Simulation summary

| Crystal | Symmetry | Method | Result |
|---|---|---|---|
| cubic MgZrRu4 | F-43m | PET-OMat-S (machine-learned potential) | arithmetic mean of the Voigt and Reuss shear moduli 39.62 GPa; aggregate Young's modulus Y (VRH) 111.3 GPa; second-order elastic constant C11 224.6 GPa; second-order elastic constant C12 179.4 GPa; second-order elastic constant C44 57.70 GPa; isotropic Poisson ratio (VRH) 0.405 |
| CrAlGa3 | R-3m | SevenNet-0 (machine-learned potential) | arithmetic mean of the Voigt and Reuss shear moduli 39.63 GPa; aggregate Young's modulus Y (VRH) 105.5 GPa; highest zone-center phonon frequency of the computed cell 409.2 cm^-1; isotropic Poisson ratio (VRH) 0.331; v_L (polycrystal) 5.434 km s⁻¹; polycrystalline shear wave velocity 2.732 km s⁻¹ |
| tetragonal MgLaSn | P4/nmm | MACE-MPA-0 (machine-learned potential) | arithmetic mean of the Voigt and Reuss shear moduli 21.70 GPa; aggregate Young's modulus Y (VRH) 57.07 GPa; second-order elastic constant C11 85.87 GPa; second-order elastic constant C12 32.52 GPa; second-order elastic constant C13 38.67 GPa; second-order elastic constant C33 71.21 GPa |
| hexagonal CaPt3Cu2 | P6/mmm | PET-OMat-S (machine-learned potential) | arithmetic mean of the Voigt and Reuss shear moduli 61.94 GPa; aggregate Young's modulus Y (VRH) 161.0 GPa; second-order elastic constant C11 222.4 GPa; second-order elastic constant C12 97.86 GPa; second-order elastic constant C13 79.95 GPa; second-order elastic constant C33 246.1 GPa |
| monoclinic Ag2CdSiSeTe3 | Cm | DFT-PBEsol | arithmetic mean of the Voigt and Reuss shear moduli 14.88 GPa; aggregate Young's modulus Y (VRH) 40.45 GPa; isotropic Poisson ratio (VRH) 0.359; v_L (polycrystal) 3.404 km s⁻¹; polycrystalline shear wave velocity 1.594 km s⁻¹ |
| orthorhombic TaV3CN | Imm2 | PET-OMAD-S (machine-learned potential) | arithmetic mean of the Voigt and Reuss shear moduli 89.41 GPa; aggregate Young's modulus Y (VRH) 234.9 GPa; isotropic Poisson ratio (VRH) 0.314; v_L (polycrystal) 6.180 km s⁻¹; polycrystalline shear wave velocity 3.220 km s⁻¹; Debye temperature derived from elastic moduli 474.6 K |
| orthorhombic Cd3HgS3Te | Pmm2 | Stillinger-Weber (force field) | arithmetic mean of the Voigt and Reuss shear moduli 29.19 GPa; aggregate Young's modulus Y (VRH) 74.67 GPa; isotropic Poisson ratio (VRH) 0.279; v_L (polycrystal) 4.023 km s⁻¹; polycrystalline shear wave velocity 2.227 km s⁻¹; Debye temperature derived from elastic moduli 246.7 K |
| In3Al2As5 | Imm2 | PET-MAD-S 1.6+D3(BJ) (machine-learned potential) | arithmetic mean of the Voigt and Reuss shear moduli 30.46 GPa; aggregate Young's modulus Y (VRH) 78.69 GPa; isotropic Poisson ratio (VRH) 0.292; Vickers hardness (empirical model) 4.600 GPa; v_L (polycrystal) 4.551 km s⁻¹; polycrystalline shear wave velocity 2.468 km s⁻¹ |
| rhombohedral MgGeS3 | R-3 | MACE-MPA-0 (machine-learned potential) | arithmetic mean of the Voigt and Reuss shear moduli 24.10 GPa; aggregate Young's modulus Y (VRH) 64.81 GPa; second-order elastic constant C11 120.2 GPa; second-order elastic constant C12 67.67 GPa; second-order elastic constant C13 38.39 GPa; second-order elastic constant C33 105.2 GPa |
| full-Heusler TiRu2Si | - | DFT (r2SCAN) | arithmetic mean of the Voigt and Reuss shear moduli 148.1 GPa; aggregate Young's modulus Y (VRH) 374.8 GPa; second-order elastic constant C11 499.2 GPa; second-order elastic constant C12 150.5 GPa; second-order elastic constant C44 132.7 GPa; isotropic Poisson ratio (VRH) 0.266 |
| tetragonal Cu2ZnPbS4 | I-42m | SevenNet-0 (machine-learned potential) | arithmetic mean of the Voigt and Reuss shear moduli 15.01 GPa; aggregate Young's modulus Y (VRH) 41.69 GPa; second-order elastic constant C11 77.83 GPa; second-order elastic constant C12 59.94 GPa; second-order elastic constant C13 55.02 GPa; second-order elastic constant C33 68.93 GPa |
| Ba2ScAuO6 | Fm-3m | PET-MAD-S 1.6+D3(BJ) (machine-learned potential) | arithmetic mean of the Voigt and Reuss shear moduli 89.04 GPa; aggregate Young's modulus Y (VRH) 221.2 GPa; second-order elastic constant C11 276.5 GPa; second-order elastic constant C12 76.14 GPa; second-order elastic constant C44 82.31 GPa; isotropic Poisson ratio (VRH) 0.242 |